Compound & Space group & Method & Result \\
\hline
hexagonal MnZn$_{2}$ & P$\bar{6}$2m & DFT-r2SCAN & Mn 3d PDOS at E$_{F}$ (states/eV/Mn atom) 0.54; Zn 3d PDOS at E$_{F}$ (states/eV/Zn atom) 0.007 \\
tetragonal Ni$_{9}$RhPt$_{2}$ & P4/mmm & DFT-r2SCAN & Ni 3d PDOS at E$_{F}$ (states/eV/Ni atom) 1.26; Rh 4d PDOS at E$_{F}$ (states/eV/Rh atom) 0.95; Pt 5d PDOS at E$_{F}$ (states/eV/Pt atom) 0.47 \\
monoclinic V$_{2}$Ru$_{5}$Ir & Cm & DFT-r2SCAN & V 3d PDOS at E$_{F}$ (states/eV/V atom) 0.89; Ru 4d PDOS at E$_{F}$ (states/eV/Ru atom) 0.76; Ir 5d PDOS at E$_{F}$ (states/eV/Ir atom) 0.32 \\
rhombohedral Hf$_{2}$Ni$_{3}$Sn$_{2}$ & R3m & DFT-r2SCAN & Hf 5d PDOS at E$_{F}$ (states/eV/Hf atom) 0.51; Ni 3d PDOS at E$_{F}$ (states/eV/Ni atom) 0.42; Sn 5s PDOS at E$_{F}$ (states/eV/Sn atom) 0.009; Sn 5p PDOS at E$_{F}$ (states/eV/Sn atom) 0.16 \\